- Li2PdGe [F-43m]: DFT (r2SCAN) volumetric mass density 5.86 g cm⁻³, E_coh 3.33 eV atom⁻¹, DOS(E_F) 0.33 per eV per atom
- ReTa3 [Fm-3m, #225]: DFT (r2SCAN) volumetric mass density 17.91 g cm⁻³, E_coh 8.10 eV atom⁻¹, DOS(E_F) 0.74 per eV per atom
- TiCu2I2Cl3 [Cmcm, #63]: r2SCAN+rVV10 volumetric mass density 4.36 g cm⁻³, ΔE vs. competing phases 24 meV/atom, E_coh 3.57 eV atom⁻¹
- Cu3Ni3Mn4Si2 [P-6m2, #187]: DFT (r2SCAN) volumetric mass density 7.19 g cm⁻³, ΔE vs. competing phases 25 meV/atom, E_coh 4.30 eV atom⁻¹, DOS(E_F) 0.33 per eV per atom
- Y2TeI2 [R-3m, #166]: r2SCAN+rVV10 volumetric mass density 5.46 g cm⁻³, ΔE vs. competing phases 12 meV/atom, E_coh 4.34 eV atom⁻¹, DOS(E_F) 0.45 per eV per atom
- SrNa2As2 [I4/mmm, #139]: DFT (r2SCAN) volumetric mass density 3.70 g cm⁻³, ΔE vs. competing phases 79 meV/atom, E_coh 2.71 eV atom⁻¹, DOS(E_F) 0.09 per eV per atom
- FeMnAcSrO6 [P4/nmm, #129]: r2SCAN+U volumetric mass density 7.26 g cm⁻³, ΔE vs. competing phases 35 meV/atom, DOS(E_F) 0.10 per eV per atom
- NaAs [P212121, #19]: r2SCAN+rVV10 volumetric mass density 3.44 g cm⁻³, ΔE vs. competing phases 6 meV/atom, E_coh 2.60 eV atom⁻¹
- Ti6Al2CO [P4/mbm]: DFT (r2SCAN) volumetric mass density 4.34 g cm⁻³, E_coh 5.57 eV atom⁻¹, DOS(E_F) 0.67 per eV per atom
- ordered CsGa0.5Al0.5H2 [Amm2, #38]: DFT (r2SCAN) volumetric mass density 3.30 g cm⁻³, ΔE vs. competing phases 14 meV/atom, E_coh 2.44 eV atom⁻¹
- V4NbZr [F-43m, #216]: DFT-PBE volumetric mass density 6.77 g cm⁻³, ΔE vs. competing phases 38 meV/atom, E_coh 5.78 eV atom⁻¹, DOS(E_F) 2.06 per eV per atom
- NaGeB3 [Amm2, #38]: DFT (r2SCAN) volumetric mass density 3.41 g cm⁻³, E_coh 4.84 eV atom⁻¹
- ThCr2Si2-type Co2LaP2: DFT-PBE volumetric mass density 6.61 g cm⁻³, ΔE vs. competing phases -26 meV/atom, E_coh 5.26 eV atom⁻¹, DOS(E_F) 0.69 per eV per atom
- Co2F7 [C2/c, #15]: r2SCAN+U volumetric mass density 3.47 g cm⁻³, ΔE vs. competing phases 14 meV/atom
- InK2Cl4F [P4/mmm, #123]: r2SCAN+rVV10 volumetric mass density 2.73 g cm⁻³, ΔE vs. competing phases -7 meV/atom, E_coh 3.49 eV atom⁻¹
- Bi2O3 [R-3c]: rev-vdW-DF2 volumetric mass density 9.52 g cm⁻³, ΔE vs. competing phases 29 meV/atom; vs expt.: Bi2O3 (bismite, P21/c): density = 9 g/cm³
- ZrGeTe [P4/nmm, #129]: DFT (r2SCAN) volumetric mass density 6.76 g cm⁻³, ΔE vs. competing phases -49 meV/atom, E_coh 4.84 eV atom⁻¹, DOS(E_F) 0.22 per eV per atom; vs expt.: density = 7.66 g/cm³ (tetragonal, X-ray density)
- RbCsCl [P4/nmm, #129]: r2SCAN+rVV10 volumetric mass density 2.50 g cm⁻³, ΔE vs. competing phases 65 meV/atom, E_coh 2.47 eV atom⁻¹, DOS(E_F) 0.34 per eV per atom
- NiCoMn [P4/nmm, #129]: DFT (r2SCAN) volumetric mass density 8.10 g cm⁻³, ΔE vs. competing phases 65 meV/atom, E_coh 4.33 eV atom⁻¹, DOS(E_F) 0.46 per eV per atom
- orthorhombic calcium hafnium oxide: DFT (r2SCAN) volumetric mass density 6.98 g cm⁻³, ΔE vs. competing phases -38 meV/atom, E_coh 7.05 eV atom⁻¹
- AgTl2AsS4 [Fddd, #70]: r2SCAN+rVV10 volumetric mass density 5.76 g cm⁻³, ΔE vs. competing phases 42 meV/atom, E_coh 3.16 eV atom⁻¹
- K2B12H12 (dipotassium dodecahydrododecaborate) [Ama2, #40], non-spin-polarized: DFT (r2SCAN) volumetric mass density 1.31 g cm⁻³, E_coh 4.40 eV atom⁻¹
- BiNiYbF [P4/nmm, #129]: DFT (r2SCAN) volumetric mass density 10.24 g cm⁻³, ΔE vs. competing phases 108 meV/atom, E_coh 4.09 eV atom⁻¹, DOS(E_F) 0.77 per eV per atom
- LiHoC2N4 [C2/m, #12]: r2SCAN+rVV10 volumetric mass density 4.27 g cm⁻³
- FeV2Si2 [P4/mbm, #127]: DFT (r2SCAN) volumetric mass density 5.60 g cm⁻³, E_coh 5.09 eV atom⁻¹, DOS(E_F) 0.51 per eV per atom
- AgCsTe2 [I4/mmm, #139]: r2SCAN+rVV10 volumetric mass density 5.85 g cm⁻³, ΔE vs. competing phases 28 meV/atom, E_coh 2.84 eV atom⁻¹, DOS(E_F) 0.45 per eV per atom
- MgPoO3 [P63]: DFT (r2SCAN) volumetric mass density 6.60 g cm⁻³, ΔE vs. competing phases 63 meV/atom, E_coh 4.27 eV atom⁻¹
- SnCaF4 [P4/nmm, #129]: r2SCAN+rVV10 volumetric mass density 4.52 g cm⁻³, ΔE vs. competing phases 91 meV/atom, E_coh 4.82 eV atom⁻¹
- Ta2BS2 [P-3m1, #164]: r2SCAN+rVV10 volumetric mass density 8.77 g cm⁻³, ΔE vs. competing phases 59 meV/atom, E_coh 6.89 eV atom⁻¹, DOS(E_F) 0.26 per eV per atom
- Mg2MoO4 [Cmmm]: r2SCAN+U volumetric mass density 4.37 g cm⁻³
- InOsTcO6 [P-421m]: DFT (r2SCAN) volumetric mass density 7.95 g cm⁻³, E_coh 5.24 eV atom⁻¹
- PdMgBr6 [R-3, #148]: r2SCAN+rVV10 volumetric mass density 4.92 g cm⁻³, E_coh 2.61 eV atom⁻¹